Q: What does HSE06 give for In2GaAlSb3As (space group P1) (-2% biaxial strain in the (001) plane)?
A: The calculated band gap is 0.89 eV.

Q: What does PBE0 give for Al2SSi (space group I-42d) (uniaxial [100] strain of -2%)?
A: The calculated band gap is 2.32 eV.

Q: What does HSE06 give for C3Lu2N6 (space group R-3c) (at the lattice parameters of Sc2C3N6)?
A: The calculated band gap is 5.24 eV.

Q: What does LDA give for MgPb2SnTe4 (space group P2/m)?
A: The calculated band gap is 0.00 eV.

Task: estimate the HSE06 result for HgSiTe (space group Pmmn) (at the lattice parameters of HgSiSe) (remark: doubtful: it relaxed to a cell whose proportions differ from the given one's by over 8%).
Answer: calculated band gap 0.00 eV

Task: estimate the HSE06 result for Ag2CaSe2 (space group P-3m1).
Answer: calculated band gap 1.47 eV

Task: estimate the r2SCAN result for Al5Bi3Se3 (space group Pmm2).
Answer: calculated band gap 0.33 eV

Task: estimate the HSE06 result for Hg2S3SeSi (space group P1).
Answer: calculated band gap 1.99 eV

Q: What does MVS give for HgK2Se4Sn (space group I-42m) (4 GPa)?
A: The calculated band gap is 2.47 eV.
Measurements on HgK2Se4Sn (tetragonal) at ambient pressure find a band gap of 2.01 eV.

Task: estimate the HSE06 result for AgCa2F8La (space group I4/mmm).
Answer: calculated band gap 5.52 eV

Q: What does r2SCAN+D3(BJ)+SOC give for As2Hg3I2 (space group C2/m) (remark: doubtful: the gap is so narrow that the bands may be crossed or inverted)?
A: The calculated band gap is 0.12 eV.

Q: What does r2SCAN give for ordered CdSe0.5Te0.5 (space group P-4m2) (uniaxial [001] strain of -0.75%)?
A: The calculated band gap is 0.93 eV.

Task: estimate the PBEsol result for Hf2RhZr (space group P4/mmm) (uniaxial [110] strain of +0.8%).
Answer: calculated band gap 0.00 eV

Q: What does HSE06 give for Hf4FeNi (space group P4/mmm)?
A: The calculated band gap is 0.00 eV.

Q: What does HSE12s give for LaLuP2 (space group P4/mmm)?
A: The calculated band gap is 0.00 eV.

Task: estimate the LC-ωPBE result for NaLi2MoF6 (space group R-3) (+1.5% uniaxial strain along [0001]).
Answer: calculated band gap 10.62 eV

Q: What does HSE06 give for SSeSnSr (space group Pmm2)?
A: The calculated band gap is 0.54 eV.

Task: estimate the N12-SX result for NbMoSeTe3 (space group P3m1) (+3% biaxial strain in the (0001) plane, other dimensions held).
Answer: calculated band gap 0.00 eV

Q: What does HSE06 give for BiNb2O8Sb (space group Cm)?
A: The calculated band gap is 3.30 eV.

Task: estimate the DD-RSH-CAM result for InSe3Y (space group R3c).
Answer: calculated band gap 1.91 eV

Q: What does HSE06 give for Ca2Cu2PAs (space group P-6m2)?
A: The calculated band gap is 0.59 eV.

Task: estimate the HSE06 result for Pt2SiSnTi2 (space group P-4m2).
Answer: calculated band gap 1.48 eV

Task: estimate the rVV10 result for InN4ScY2 (space group Cmmm).
Answer: calculated band gap 0.87 eV

Task: estimate the PBEsol result for Mg3AuAl3Si2 (space group P-62m).
Answer: calculated band gap 0.00 eV

Task: estimate the r2SCANh result for Cl5Fr2NbSe (space group I4mm) (uniaxial [001] strain of -3%).
Answer: calculated band gap 2.56 eV

Q: What does HSE06 give for Ru2CuAl3 (space group Cmmm) (at 5 GPa)?
A: The calculated band gap is 0.00 eV.

Q: What does LDA give for GeS2 (space group Pna21)?
A: The calculated band gap is 2.25 eV.
When GeS2 (amorphous) is measured, the optical gap is 3.07 eV (298 K, Tauc gap).

Task: estimate the r2SCANh+SOC result for TiAs2S6 (space group R3) (+1.5% biaxial strain in the (0001) plane).
Answer: calculated band gap 2.16 eV

Task: estimate the HSE12 result for As2Gd6PSb3 (space group C2/m).
Answer: calculated band gap 0.00 eV

Q: What does r2SCAN0 give for AgCl6CsSn (space group P312) (under +4.5% shear between [11-20] and [1-100])?
A: The calculated band gap is 4.35 eV.

Task: estimate the r2SCAN result for SnSi5 (space group I-4m2) (+1.5% uniaxial strain along [001]).
Answer: calculated band gap 0.50 eV

Task: estimate the HSE06+D3(BJ) result for Se2SnZn (space group R3m) (4 GPa).
Answer: calculated band gap 0.44 eV